DFT results

PBEsol predicts that S diffusion along the coincidence interface of Ir(111) with bcc Ta(110) (matched at 6:5 surface cells, rotated by 19.5°, Ta strained by 0.8% and -1.3%) (remark: the same calculation in r2SCAN missed its lab check; an idealized interface; metastable, as the host can rebuild around the defect) has a relative stability of the S_Ir–V_Ir pair (energy above the most stable S state there) of 0.66 eV.